First-principles data

At the PET-OMat-S (machine-learned potential) level, orthorhombic Ni3Ru5 (Pmm2) (-3.6% biaxial strain in the (001) plane) shows an elastic strain energy of 54.17 meV atom⁻¹ and an average in-plane stress (σxx + σyy)/2 (tensile > 0) of -19.73 GPa.
At the PBE level, paraelectric CsH2PO4 (-0.75% biaxial strain in the (001) plane) shows an elastic strain energy of 0.458 meV atom⁻¹ and an average in-plane stress (σxx + σyy)/2 (tensile > 0) of -0.421 GPa.
At the PBE+D3(BJ)-ATM level, hexagonal SrKCO3F (P-6m2) (+3% uniaxial strain along [0001]) shows an elastic strain energy of 3.882 meV atom⁻¹ and a uniaxial stress (tension positive) of 2.429 GPa.
According to PBE, paraelectric NbLiO3 (R-3c) (-3% biaxial strain in the (11-20) plane) has an elastic strain energy of 20.94 meV atom⁻¹ and an average in-plane stress (σxx + σyy)/2 (tensile > 0) of -10.30 GPa.
At the PET-OMat-S (machine-learned potential) level, cubic BiAgLi2 (F-43m) (+1% uniaxial strain along [001]) shows an elastic strain energy of 0.018 meV atom⁻¹ and a uniaxial stress (tension positive) of 0.020 GPa.
According to PET-MAD-S 1.6 (machine-learned potential), Mg5ZnO6 (C2/m) (-3% biaxial strain in the (001) plane) has an elastic strain energy of 21.54 meV atom⁻¹ and an average in-plane stress (σxx + σyy)/2 (tensile > 0) of -12.95 GPa.
At the MACE-MPA-0 (machine-learned potential) level, α-MnS (Fm-3m) (+1.2% biaxial strain in the (001) plane) (remark: not the ground state) shows an elastic strain energy of 1.640 meV atom⁻¹ and an average in-plane stress (σxx + σyy)/2 (tensile > 0) of 1.231 GPa.
At the MEAM (force field) level, L12 Pd3Fe (+0.8% biaxial strain in the (110) plane) shows an elastic strain energy of 1.340 meV atom⁻¹ and an average in-plane stress (σxx + σyy)/2 (tensile > 0) of 1.881 GPa.